First-principles data

A vacancy on the As sublattice of cubic BAs (defect charge +1, concentration 1e20 cm⁻³, carrier-phonon scattering not included) was studied in PBEsol (partly with r2SCAN force constants) + T-matrix and Boltzmann transport (remark: the same calculation in r2SCAN missed its lab check on dopants that give free carriers; from a small supercell, whose images affect the defect strongly; a lower structure may have been missed; this charge state may not be the stable one), where its mean phonon-defect scattering rate τ⁻¹ at a frequency of 1.5 THz equals 1.8 ns⁻¹, its mean phonon-defect scattering rate τ⁻¹ at a frequency of 2 THz equals 6.1 ns⁻¹, its mean phonon-defect scattering rate τ⁻¹ at a frequency of 3 THz equals 39 ns⁻¹, its mean phonon-defect scattering rate τ⁻¹ at a frequency of 4 THz equals 110 ns⁻¹, its mean phonon-defect scattering rate τ⁻¹ at a frequency of 6 THz equals 100 ns⁻¹ and its mean phonon-defect scattering rate τ⁻¹ at a frequency of 8 THz equals 88 ns⁻¹.

Substitutional Sc on the C site (ScC) in 3C-SiC (charge state +3, off-site Sc (interstitial–vacancy-like), free-carrier scattering neglected, defect concentration 1×10²⁰ cm⁻³) was studied in PBEsol (partly with r2SCAN force constants) + T-matrix and Boltzmann transport (remark: the same calculation in r2SCAN missed its lab check on dopants that give free carriers; the defect's scattering is probably a little low; from a small supercell, whose images affect the defect strongly), where its mean phonon-defect scattering rate τ⁻¹ at a frequency of 2 THz equals 13 ns⁻¹, its mean phonon-defect scattering rate τ⁻¹ at a frequency of 3 THz equals 17 ns⁻¹, its mean phonon-defect scattering rate τ⁻¹ at a frequency of 4 THz equals 130 ns⁻¹, its mean phonon-defect scattering rate τ⁻¹ at a frequency of 6 THz equals 150 ns⁻¹, its mean phonon-defect scattering rate τ⁻¹ at a frequency of 8 THz equals 190 ns⁻¹ and its mean phonon-defect scattering rate τ⁻¹ at a frequency of 12 THz equals 160 ns⁻¹.

Substitutional Ce (CeC) in cubic diamond (C) (1 × 10²⁰ neutral defects per cubic centimeter) was studied in PBEsol (partly with r2SCAN force constants) + T-matrix and Boltzmann transport (remark: the same calculation in r2SCAN missed its lab check; from a small supercell, whose images affect the defect strongly), where its mean phonon-defect scattering rate τ⁻¹ at a frequency of 4 THz equals 300 ns⁻¹, its mean phonon-defect scattering rate τ⁻¹ at a frequency of 6 THz equals 30 ns⁻¹, its mean phonon-defect scattering rate τ⁻¹ at a frequency of 8 THz equals 35 ns⁻¹, its mean phonon-defect scattering rate τ⁻¹ at a frequency of 12 THz equals 78 ns⁻¹, its mean phonon-defect scattering rate τ⁻¹ at a frequency of 16 THz equals 160 ns⁻¹ and its mean phonon-defect scattering rate τ⁻¹ at a frequency of 24 THz equals 150 ns⁻¹.

Within r2SCAN + T-matrix and Boltzmann transport, interstitial O (O$_{\mathrm{i}}$) in wurtzite AlN (defect charge +1, spin moment 1 μ$_{B}$, 1×10²⁰ defects per cm³, phonon-electron scattering not included) (remark: this method missed its lab check on dopants that give free carriers; the defect's scattering is probably a little low; leaves out scattering by the defect's spin or reorientation) is found to have a mean phonon-defect scattering rate τ⁻¹ at a frequency of 2 THz of 0.34 ns⁻¹, a mean phonon-defect scattering rate τ⁻¹ at a frequency of 3 THz of 2.2 ns⁻¹, a mean phonon-defect scattering rate τ⁻¹ at a frequency of 4 THz of 11 ns⁻¹, a mean phonon-defect scattering rate τ⁻¹ at a frequency of 6 THz of 180 ns⁻¹, a mean phonon-defect scattering rate τ⁻¹ at a frequency of 8 THz of 120 ns⁻¹ and a mean phonon-defect scattering rate τ⁻¹ at a frequency of 12 THz of 66 ns⁻¹.

Within r2SCAN + T-matrix and Boltzmann transport, Sb on In's site in zinc-blende InP (F-43m) (charge +2, no free-carrier scattering, 1e20 defects/cm³) (remark: this method missed its lab check on dopants that give free carriers; the defect's scattering is probably a little low) is found to have a mean phonon-defect scattering rate τ⁻¹ at a frequency of 0.5 THz of 0.0070 ns⁻¹, a mean phonon-defect scattering rate τ⁻¹ at a frequency of 1 THz of 0.13 ns⁻¹, a mean phonon-defect scattering rate τ⁻¹ at a frequency of 1.5 THz of 3.8 ns⁻¹, a mean phonon-defect scattering rate τ⁻¹ at a frequency of 2 THz of 42 ns⁻¹ and a mean phonon-defect scattering rate τ⁻¹ at a frequency of 3 THz of 40 ns⁻¹.

Substitutional Se on the O site (SeO) in beta-Ga$_{2}$O$_{3}$ (O_3c site (2 oct. Ga nearest neighbors), charge-neutral, defect conc. 1E20/cm³) was studied in r2SCAN + T-matrix and Boltzmann transport (remark: this method missed its lab check; the longest shear waves are probably too slow), where its mean phonon-defect scattering rate τ⁻¹ at a frequency of 1 THz equals 0.20 ns⁻¹.

Within HSE06 (partly with r2SCAN force constants) + T-matrix and Boltzmann transport, interstitial B (B$_{\mathrm{i}}$) in zinc-blende GeSi (ordered approximant, net defect charge +1 e, 1×10²⁶ defects/m³, e-ph scattering omitted) (remark: the same calculation in r2SCAN missed its lab check on dopants that give free carriers; from a small supercell, whose images affect the defect strongly; the real, disordered material conducts heat much less well) is found to have a mean phonon-defect scattering rate τ⁻¹ at a frequency of 0.5 THz of 0.0014 ns⁻¹, a mean phonon-defect scattering rate τ⁻¹ at a frequency of 1 THz of 0.031 ns⁻¹, a mean phonon-defect scattering rate τ⁻¹ at a frequency of 1.5 THz of 0.24 ns⁻¹, a mean phonon-defect scattering rate τ⁻¹ at a frequency of 2 THz of 1.4 ns⁻¹, a mean phonon-defect scattering rate τ⁻¹ at a frequency of 3 THz of 36 ns⁻¹ and a mean phonon-defect scattering rate τ⁻¹ at a frequency of 4 THz of 91 ns⁻¹.

Within r2SCAN + T-matrix and Boltzmann transport, substitutional Ca (CaSi) in Si-I (1E20 defects/cm3, defect charge +1 e, 1 unpaired e⁻, Ca relaxed away from the ideal site, free-carrier scattering not included) (remark: this method missed its lab check on dopants that give free carriers; leaves out scattering by the defect's spin or reorientation; rough, as its spin state depends on the k-points; rough, as an atom is too loosely held to be harmonic; its structure depends on the supercell's size) is found to have a mean phonon-defect scattering rate τ⁻¹ at a frequency of 1 THz of 41 ns⁻¹, a mean phonon-defect scattering rate τ⁻¹ at a frequency of 1.5 THz of 60 ns⁻¹, a mean phonon-defect scattering rate τ⁻¹ at a frequency of 2 THz of 22 ns⁻¹, a mean phonon-defect scattering rate τ⁻¹ at a frequency of 3 THz of 94 ns⁻¹, a mean phonon-defect scattering rate τ⁻¹ at a frequency of 4 THz of 190 ns⁻¹ and a mean phonon-defect scattering rate τ⁻¹ at a frequency of 6 THz of 180 ns⁻¹.

Br on N's site in wurtzite GaN (P63mc) (charge +2, no free-carrier scattering, 1e20 defects/cm³) was studied in r2SCAN + T-matrix and Boltzmann transport (remark: this method missed its lab check on dopants that give free carriers; the defect's scattering is probably a little low), where its mean phonon-defect scattering rate τ⁻¹ at a frequency of 1 THz equals 0.10 ns⁻¹, its mean phonon-defect scattering rate τ⁻¹ at a frequency of 1.5 THz equals 0.70 ns⁻¹, its mean phonon-defect scattering rate τ⁻¹ at a frequency of 2 THz equals 3.7 ns⁻¹, its mean phonon-defect scattering rate τ⁻¹ at a frequency of 3 THz equals 140 ns⁻¹, its mean phonon-defect scattering rate τ⁻¹ at a frequency of 4 THz equals 77 ns⁻¹ and its mean phonon-defect scattering rate τ⁻¹ at a frequency of 6 THz equals 90 ns⁻¹.

Substitutional P on the O site (PO) in wurtzite ZnO (No. 186) (defect charge -1, concentration 1e20 cm⁻³, carrier-phonon scattering not included) was studied in r2SCAN + T-matrix and Boltzmann transport (remark: this method missed its lab check on dopants that give free carriers; the defect's scattering is probably a little low; the change in the bonds probably reaches beyond the atoms calculated; the longest shear waves are probably too slow), where its mean phonon-defect scattering rate τ⁻¹ at a frequency of 0.5 THz equals 0.037 ns⁻¹ and its mean phonon-defect scattering rate τ⁻¹ at a frequency of 1 THz equals 0.65 ns⁻¹.

Substitutional Be on the In site (BeIn) in cubic InAs (No. 216) (defect charge -1, concentration 1e20 cm⁻³, carrier-phonon scattering not included) was studied in HSE06 (partly with r2SCAN force constants) + T-matrix and Boltzmann transport (remark: the same calculation in r2SCAN missed its lab check on dopants that give free carriers; the defect's scattering is probably a little low), where its mean phonon-defect scattering rate τ⁻¹ at a frequency of 0.5 THz equals 0.067 ns⁻¹, its mean phonon-defect scattering rate τ⁻¹ at a frequency of 1 THz equals 1.6 ns⁻¹, its mean phonon-defect scattering rate τ⁻¹ at a frequency of 1.5 THz equals 17 ns⁻¹ and its mean phonon-defect scattering rate τ⁻¹ at a frequency of 2 THz equals 64 ns⁻¹.

Within HSE06 (partly with r2SCAN force constants) + T-matrix and Boltzmann transport, Ca on Ga's site in zinc-blende GaAs (F-43m) (charge -1, no free-carrier scattering, 1e20 defects/cm³) (remark: the same calculation in r2SCAN missed its lab check on dopants that give free carriers; the defect's scattering is probably a little low; from a small supercell, whose images affect the defect strongly) is found to have a mean phonon-defect scattering rate τ⁻¹ at a frequency of 0.5 THz of 0.18 ns⁻¹, a mean phonon-defect scattering rate τ⁻¹ at a frequency of 1 THz of 5.7 ns⁻¹, a mean phonon-defect scattering rate τ⁻¹ at a frequency of 1.5 THz of 210 ns⁻¹, a mean phonon-defect scattering rate τ⁻¹ at a frequency of 2 THz of 98 ns⁻¹, a mean phonon-defect scattering rate τ⁻¹ at a frequency of 3 THz of 56 ns⁻¹ and a mean phonon-defect scattering rate τ⁻¹ at a frequency of 4 THz of 5.1 ns⁻¹.

Within r2SCAN + T-matrix and Boltzmann transport, interstitial O (O$_{\mathrm{i}}$) in zinc-blende GaP (defect charge -2, concentration 1e20 cm⁻³, carrier-phonon scattering not included) (remark: this method missed its lab check on dopants that give free carriers; the defect's scattering is probably a little low) is found to have a mean phonon-defect scattering rate τ⁻¹ at a frequency of 0.5 THz of 0.023 ns⁻¹, a mean phonon-defect scattering rate τ⁻¹ at a frequency of 1 THz of 0.42 ns⁻¹, a mean phonon-defect scattering rate τ⁻¹ at a frequency of 1.5 THz of 2.9 ns⁻¹, a mean phonon-defect scattering rate τ⁻¹ at a frequency of 2 THz of 18 ns⁻¹ and a mean phonon-defect scattering rate τ⁻¹ at a frequency of 3 THz of 90 ns⁻¹.

Within HSE06 (partly with r2SCAN force constants) + T-matrix and Boltzmann transport, interstitial B in zinc-blende AlAs (F-43m) (charge +1, no free-carrier scattering, 1e20 defects/cm³) (remark: the same calculation in r2SCAN missed its lab check on dopants that give free carriers; the defect's scattering is probably a little low; from a small supercell, whose images affect the defect strongly) is found to have a mean phonon-defect scattering rate τ⁻¹ at a frequency of 0.5 THz of 0.060 ns⁻¹, a mean phonon-defect scattering rate τ⁻¹ at a frequency of 1 THz of 1.5 ns⁻¹, a mean phonon-defect scattering rate τ⁻¹ at a frequency of 1.5 THz of 24 ns⁻¹, a mean phonon-defect scattering rate τ⁻¹ at a frequency of 2 THz of 190 ns⁻¹, a mean phonon-defect scattering rate τ⁻¹ at a frequency of 3 THz of 67 ns⁻¹ and a mean phonon-defect scattering rate τ⁻¹ at a frequency of 4 THz of 58 ns⁻¹.

Within HSE06 (partly with r2SCAN force constants) + T-matrix and Boltzmann transport, La on Zn's site in ZnInGaO4 (R3m) (ordered model, charge +1, no free-carrier scattering, 1e20 defects/cm³) (remark: the same calculation in r2SCAN missed its lab check on dopants that give free carriers; the defect's scattering is probably a little low; the real, disordered material conducts heat much less well) is found to have a mean phonon-defect scattering rate τ⁻¹ at a frequency of 0.5 THz of 0.20 ns⁻¹, a mean phonon-defect scattering rate τ⁻¹ at a frequency of 1 THz of 4.6 ns⁻¹, a mean phonon-defect scattering rate τ⁻¹ at a frequency of 1.5 THz of 120 ns⁻¹, a mean phonon-defect scattering rate τ⁻¹ at a frequency of 2 THz of 190 ns⁻¹, a mean phonon-defect scattering rate τ⁻¹ at a frequency of 3 THz of 74 ns⁻¹ and a mean phonon-defect scattering rate τ⁻¹ at a frequency of 4 THz of 66 ns⁻¹.

Within PBEsol (partly with r2SCAN force constants) + T-matrix and Boltzmann transport, K on Al's site in α-Al2O3 (R-3c) (charge -2, K relaxed off the site, no free-carrier scattering, 1e20 defects/cm³) (remark: the same calculation in r2SCAN missed its lab check on dopants that give free carriers; the defect's scattering is probably a little low) is found to have a mean phonon-defect scattering rate τ⁻¹ at a frequency of 2 THz of 1.2 ns⁻¹, a mean phonon-defect scattering rate τ⁻¹ at a frequency of 3 THz of 7.4 ns⁻¹, a mean phonon-defect scattering rate τ⁻¹ at a frequency of 4 THz of 80 ns⁻¹, a mean phonon-defect scattering rate τ⁻¹ at a frequency of 6 THz of 190 ns⁻¹, a mean phonon-defect scattering rate τ⁻¹ at a frequency of 8 THz of 170 ns⁻¹ and a mean phonon-defect scattering rate τ⁻¹ at a frequency of 12 THz of 230 ns⁻¹.